{"formula": "rhombohedral S8SrW6", "sg": "#148", "xc": "r2SCAN", "theoretical density [g/cm³]": 8.296, "mean NN distance [angstrom]": 2.456, "mean separation ⟨d⟩ between tungsten and its 9 closest neighbors [angstrom]": 2.579}
{"formula": "gray tin (elemental tin)", "case": "Li_Sn center, sublattice concentration 1/32", "xc": "PBEsol", "remark": "doubtful", "ΔE_sub [eV]": 1.10}
{"formula": "Ti3Pd7", "sg": "C2/m", "case": "(100) surface, 20.6 Å film", "xc": "BEEF-vdW", "remark": "doubtful: the average over energy may be far from the value at the Fermi level itself, and can even change the other way", "electronic density of states near the Fermi level (within about 0.2 eV) [states/eV per atom]": 0.851}
{"formula": "monoclinic Ge4Si", "sg": "#12", "xc": "PBEsol", "E_form [eV per atom]": 0.01}